Simulation summary

r2SCAN, against HSE06's band edges gives Co in an interstitial position in CaLu$_2$O$_4$ [Pnma] a donor CTL below the CB minimum of 1.37 eV, an acceptor ionisation energy (E$_A$ − E$_V$) of 4.43 eV and a deepest defect level measured from the nearest band edge of 2.44 eV.
r2SCAN+rVV10, against HSE06's band edges gives Zn-site Tl in ordered ZnTe$_{0.8}$Se$_{0.2}$ [P3m1] a donor CTL below the CB minimum of 1.02 eV, an acceptor ionisation energy (E$_A$ − E$_V$) of 1.04 eV, a deepest defect level measured from the nearest band edge of 0.49 eV, a defect PL peak position of 0.70 eV and a classical energy barrier to non-radiative capture at the defect of 0.39 eV.
r2SCAN, against HSE06's band edges predicts that Ge-site Na in GeNb$_2$O$_6$ [C2/c] has a donor CTL below the CB minimum of 1.94 eV, an acceptor ionisation energy (E$_A$ − E$_V$) of 0.79 eV, a deepest defect level measured from the nearest band edge of 0.79 eV, a defect PL peak position of 1.18 eV and a classical energy barrier to non-radiative capture at the defect of 0.41 eV.
r2SCAN, against HSE06's band edges predicts that Si-site Ga in Si$_{19}$Te$_8$ [R3c] has a donor CTL below the CB minimum of 1.06 eV, an acceptor ionisation energy (E$_A$ − E$_V$) of 0.35 eV and a deepest defect level measured from the nearest band edge of 0.35 eV.
a hydrogen-like model (on r2SCAN+rVV10's band mass) predicts that Li in an interstitial position in Cu$_2$MgSnTe$_4$ [I-42m] (remark: a hydrogen-like estimate) has a donor CTL below the CB minimum of 0.03 eV and a deepest defect level measured from the nearest band edge of 0.03 eV.
r2SCAN, against HSE06's band edges gives Zn on In's site in In2S3 [I41/amd] a donor CTL below the CB minimum of 0.96 eV, a deepest defect level measured from the nearest band edge of 0.91 eV and a dopant acceptor level above the VBM of 0.91 eV.
a hydrogen-like model (on r2SCAN+rVV10's band mass) predicts that interstitial Li in InSiAs [Imm2] (remark: a hydrogen-like estimate) has a donor CTL below the CB minimum of 0.02 eV and a deepest defect level measured from the nearest band edge of 0.02 eV.
r2SCAN, against HSE06's band edges predicts that vanadium-site Ru in Ta$_9$VO$_{25}$ [I-4] has a donor CTL below the CB minimum of 1.46 eV, an acceptor ionisation energy (E$_A$ − E$_V$) of 2.59 eV and a deepest defect level measured from the nearest band edge of 1.56 eV.
a hydrogen-like model (on r2SCAN+rVV10's band mass) gives Li in an interstitial position in BiSb$_3$Te$_6$ [R-3m] (remark: a hydrogen-like estimate) a donor CTL below the CB minimum of 0.00 eV and a deepest defect level measured from the nearest band edge of 0.00 eV.
r2SCAN+rVV10, against HSE06's band edges predicts that C in an interstitial position in ordered CdTe$_{0.2}$Se$_{0.8}$ [P3m1] has a donor CTL below the CB minimum of 0.28 eV, an acceptor ionisation energy (E$_A$ − E$_V$) of 0.57 eV and a deepest defect level measured from the nearest band edge of 0.28 eV.
r2SCAN, against HSE06's band edges gives Au on Zn's site in Zn2SiO4 [Pbca] a donor CTL below the CB minimum of 2.98 eV, an acceptor ionisation energy (E$_A$ − E$_V$) of 2.50 eV and a deepest defect level measured from the nearest band edge of 2.15 eV.
r2SCAN, against HSE06's band edges predicts that Ag-site Nb in Ag$_3$Cu$_3$P$_2$S$_8$ [P1] has a donor CTL below the CB minimum of 1.30 eV, an acceptor ionisation energy (E$_A$ − E$_V$) of 1.52 eV and a deepest defect level measured from the nearest band edge of 1.03 eV.
r2SCAN, against HSE06's band edges predicts that Pr on Zr's site in Zr2TiO6 [P42/mnm] has a donor CTL below the CB minimum of 3.84 eV, an acceptor ionisation energy (E$_A$ − E$_V$) of 0.52 eV and a deepest defect level measured from the nearest band edge of 0.52 eV.
r2SCAN, against HSE06's band edges predicts that Co on Bi's site in Aurivillius-phase SrBi2Ta2O9 [Cmc21] has a donor CTL below the CB minimum of 2.47 eV, an acceptor ionisation energy (E$_A$ − E$_V$) of 1.74 eV and a deepest defect level measured from the nearest band edge of 1.74 eV.
r2SCAN+rVV10, against HSE06's band edges predicts that interstitial Se in YSb3Se6 [P21/m] has a donor CTL below the CB minimum of 0.82 eV, an acceptor ionisation energy (E$_A$ − E$_V$) of 0.44 eV and a deepest defect level measured from the nearest band edge of 0.44 eV.
r2SCAN, against HSE06's band edges predicts that Zn-site Li in hexagonal zinc metatitanate has a donor CTL below the CB minimum of 4.10 eV, an acceptor ionisation energy (E$_A$ − E$_V$) of 0.67 eV and a deepest defect level measured from the nearest band edge of 0.67 eV.
r2SCAN, against HSE06's band edges predicts that Zn in an interstitial position in ordered Hf$_{0.75}$Zr$_{0.25}$O$_2$ [P-1] has a donor CTL below the CB minimum of 1.40 eV and a deepest defect level measured from the nearest band edge of 1.40 eV.
r2SCAN, against HSE06's band edges predicts that H in an interstitial position in ordered Mg$_{0.75}$Hg$_{0.25}$S [P-43m] has a donor CTL below the CB minimum of 0.54 eV, a deepest defect level measured from the nearest band edge of 0.54 eV, an acceptor ionisation energy (E$_A$ − E$_V$) of 2.44 eV and a formation energy of interstitial H⁺ with the Fermi level at the valence band maximum of -0.45 eV.
a hydrogen-like model (on r2SCAN's band mass) gives K in an interstitial position in α-PbO2-type stannic oxide [Pbcn] (remark: a hydrogen-like estimate) a donor CTL below the CB minimum of 0.02 eV and a deepest defect level measured from the nearest band edge of 0.02 eV.
r2SCAN, against HSE06's band edges predicts that C in an interstitial position in magnesium zirconate [R3c] has a donor CTL below the CB minimum of 2.29 eV, an acceptor ionisation energy (E$_A$ − E$_V$) of 4.17 eV and a deepest defect level measured from the nearest band edge of 3.16 eV.
r2SCAN+rVV10, against HSE06's band edges gives Na in an interstitial position in GeAsSe [Pnna] a donor CTL below the CB minimum of 0.34 eV, an acceptor ionisation energy (E$_A$ − E$_V$) of 1.92 eV and a deepest defect level measured from the nearest band edge of 0.34 eV.
r2SCAN, against HSE06's band edges gives Se-site Sb in ordered AgGaSe$_{1.5}$S$_{0.5}$ [C2] a donor CTL below the CB minimum of 1.52 eV, an acceptor ionisation energy (E$_A$ − E$_V$) of 1.11 eV, a deepest defect level measured from the nearest band edge of 0.54 eV, a defect PL peak position of 0.94 eV and a classical energy barrier to non-radiative capture at the defect of 1.29 eV.
r2SCAN+rVV10, against HSE06's band edges predicts that Cl in an interstitial position in wurtzite indium(III) arsenide [P6$_3$mc] has a donor CTL below the CB minimum of 0.30 eV, an acceptor ionisation energy (E$_A$ − E$_V$) of 0.16 eV and a deepest defect level measured from the nearest band edge of 0.16 eV.
r2SCAN, against HSE06's band edges predicts that interstitial F in HfTiO4 [P-1] has a donor CTL below the CB minimum of 3.08 eV, an acceptor ionisation energy (E$_A$ − E$_V$) of 1.84 eV and a deepest defect level measured from the nearest band edge of 1.84 eV.